First-principles data

formula & system & functional & remark & nuclear quadrupole coupling constant C_Q of ¹⁷O [MHz] \\
\hline
amorphous InGaZnO4 & O atom (bonded to 1 In, 1 Ga and 1 Zn; 3.01 Å from the defect) at interstitial H (charge -1; as H on metal; nearest metals Ga at 1.7 Å, Zn at 1.7 Å, Ga at 3.0 Å, In at 3.3 Å and Ga at 3.4 Å) & LAK on r²SCAN geometries & such values missed their lab check; a learned potential made the glass; the structure isn't a minimum in HSE06; usually not the lowest form at this charge & 4.68 \\